DFT results

Q: What does DFT (r2SCAN) give for La2Ru2Al in Cmce?
A: The Bader volume averaged over La sites is 22.8 Å³, the Bader volume averaged over Ru sites is 26.6 Å³ and the Bader volume averaged over Al sites is 11.9 Å³.

Q: What does r²SCAN+rVV10 give for Fr5AgCl4 in I4/mmm?
A: The Bader volume averaged over Fr sites is 45.9 Å³, the Bader volume averaged over Ag sites is 48.1 Å³ and the Bader volume averaged over Cl sites is 40.4 Å³.

Q: What does r²SCAN+U give for Mg30FeSnO32 in P4/mmm?
A: The Bader volume averaged over Mg sites is 4.5 Å³, the Bader volume averaged over Fe sites is 9.0 Å³, the Bader volume averaged over Sn sites is 14.8 Å³ and the Bader volume averaged over O sites is 14.2 Å³.

Task: estimate the DFT (r2SCAN) result for PbBiO2I (lead bismuth oxyiodide) in Cmcm.
Answer: Bader volume averaged over Pb sites 22.9 Å³, Bader volume averaged over Bi sites 21.3 Å³, Bader volume averaged over O sites 14.0 Å³ and Bader volume averaged over I sites 42.1 Å³

Task: estimate the r²SCAN+rVV10 result for TiF4 (titanium tetrafluoride) in P21/c.
Answer: Bader volume averaged over Ti sites 6.7 Å³ and Bader volume averaged over F sites 13.7 Å³

Q: What does r²SCAN+rVV10 give for Cs2CaYbBi2 in P-4m2?
A: The Bader volume averaged over Cs sites is 45.1 Å³, the Bader volume averaged over Ca sites is 17.1 Å³, the Bader volume averaged over Yb sites is 22.7 Å³ and the Bader volume averaged over Bi sites is 66.1 Å³.

Task: estimate the r²SCAN+rVV10 result for Na3USn2Se6 in C2/m.
Answer: Bader volume averaged over Na sites 9.8 Å³, Bader volume averaged over U sites 20.0 Å³, Bader volume averaged over Sn sites 23.1 Å³ and Bader volume averaged over Se sites 36.1 Å³

Q: What does DFT (r2SCAN) give for SrAg2In3 in C2/m?
A: The Bader volume averaged over Sr sites is 21.3 Å³, the Bader volume averaged over Ag sites is 25.8 Å³ and the Bader volume averaged over In sites is 25.9 Å³.

Task: estimate the DFT (r2SCAN) result for Hf2TiPdN in P4/mmm.
Answer: Bader volume averaged over Hf sites 14.3 Å³, Bader volume averaged over Ti sites 11.1 Å³, Bader volume averaged over Pd sites 27.3 Å³ and Bader volume averaged over N sites 11.5 Å³

Q: What does r²SCAN+rVV10 give for C8H12I2N4Se2 in P-1?
A: The Bader volume averaged over C sites is 10.0 Å³, the Bader volume averaged over H sites is 5.8 Å³, the Bader volume averaged over N sites is 12.8 Å³, the Bader volume averaged over Se sites is 29.7 Å³ and the Bader volume averaged over I sites is 52.6 Å³.

Q: What does DFT (r2SCAN) give for La3ScMg2 in Cmmm?
A: The Bader volume averaged over La sites is 33.1 Å³, the Bader volume averaged over Sc sites is 32.0 Å³ and the Bader volume averaged over Mg sites is 29.1 Å³.

Q: What does DFT (r2SCAN) give for Mg4Ag5 in P63/mcm?
A: The Bader volume averaged over Mg sites is 6.4 Å³ and the Bader volume averaged over Ag sites is 27.5 Å³.